hafnium vanadium silicide (HfVSi) [P4/nmm] / r²SCAN / bulk modulus 172 GPa
Ge2SeS [Pmc21] / GLLB-SC / calculated excess of the least direct gap over the band gap in GLLB-SC 0.07 eV
IrSb [P63/mmc], compare: mixture / PBEsol / band gap in PBEsol 0.00 eV
Sr2SnS4 [Ama2] / r2SCAN+rVV10 / magnetic moment 0.00 μB per atom
lanthanum cobalt rhodium boride (La2Co2Rh3B4) [Fmmm], (010) surface / r²SCAN / work function 2.72 eV
fluorite-type PtGa2 [Fm-3m] / r²SCAN / formation energy -0.63 eV per atom
SeS7 [P1] / diffusion Monte Carlo on cohesion (with LDA's fixed nodes, against r2SCAN+rVV10) / correction by diffusion Monte Carlo to the cohesive energy -0.17 eV per atom
sodium rhodium oxide (NaRh2O4) [Fd-3m], double counting: following, bands: r2scan, kelvin: 600 / r2SCAN+DMFT at 600 K / magnetic ions' share of the states at the poorer edge of the gap by DMFT, taken as 0 if there is no gap or a wide band sets it 0.00 %
magnesium molybdenum oxide (MgMo2O5) [Cmcm], (100) surface / r²SCAN / surface energy 0.86 J/m²
intermetallic ZrNi2Al5 [I4/mmm] / r²SCAN / volume 14.5 Å³ per atom
CaLaFeWO6 [Pc], transition: Curie / HSE06 fit to orders, Monte Carlo / Curie temperature by the fit to orders in HSE06 125 K
intermetallic ErFe2Co3 [Cmmm] / r²SCAN (remark: 4f moments left out) / lead of parallel spins with both orders on one structure 167.4 meV per magnetic atom / change of the lead of parallel spins for each 1% more volume 0.34 meV per magnetic atom / size of the moments with parallel spins over that in the opposed order 1.08
barium ruthenium oxide (Ba3RuO6) [R-3] / r²SCAN / shear modulus 17 GPa / Young's modulus 47 GPa
zirconium manganese silicide (ZrMn4Si2) [P42/mnm] / r²SCAN / largest atomic moment 2.83 μB / magnetisation 0.00 T / size of the spin polarisation at Fermi level 0.00 % / lead of parallel spins over the best other order -202 meV per magnetic atom
NbCo2B4 [Immm] / r²SCAN / formation energy -0.48 eV per atom
Ba4Nd4Cu4MnTi3O22 [P4mm] / r2SCAN+U / formation energy -2.84 eV per atom
MgAl2SiN4(110) surface [Pmn21] / r2SCAN+rVV10 / surface energy 2.33 J/m²
SrFe2(P2O7)2 [P-1] / r2SCAN+U / formation energy -2.49 eV per atom
PdCrSbO6 [P42nm] / r2SCAN+U / magnetic moment 0.00 μB per atom
N-melilite (Y2Si3O3N4), (201) surface / r²SCAN / surface energy 1.80 J/m²
Ba2MgTeO6 [Fm-3m] / AFQMC on cohesion (against r2SCAN) / correction by AFQMC to the cohesive energy -0.02 eV per atom
titanium germanide (Ti2Ge3) [Cmce] / PBEsol+DMFT at 600 K with a fixed double counting, paramagnetic / paramagnet's gap by DMFT 0.0 eV / mass enhancement by DMFT 1.16 / electronic heat capacity coefficient γ by DMFT, per formula unit 7.1 mJ/(mol K²) / largest instantaneous local moment along one axis by DMFT 1.65 μB / paramagnet's largest lasting local moment along one axis by DMFT 0.16 μB
W3Re [Fm-3m] / r²SCAN / formation energy 0.03 eV per atom
La3BeCrS7 [P63] / HSE06 / calculated least direct gap 2.18 eV